- MoReS2Se2 (space group No. 8): DFT (LDA) (remark: doubtful: it includes the strain energy of another functional's geometry) formation enthalpy -0.63 eV atom⁻¹